r2SCAN gives 4H-silicon carbide (+0.8% uniaxial strain along [11-20]) a strain averaged over the two transverse directions of -0.107 %.

HSE06 predicts that PbAlO₃ (#162) (-1% uniaxial strain along [11-20]) has a strain averaged over the two transverse directions of 0.250 %.

r2SCAN gives Al₃ScInN₅ (#160) (+2.4% uniaxial strain along [0001]) a strain averaged over the two transverse directions of -0.480 %.

r2SCAN gives ordered AlAs₀.₅Sb₀.₅ (#115) (-1% uniaxial strain along [110]) a strain averaged over the two transverse directions of 0.325 %.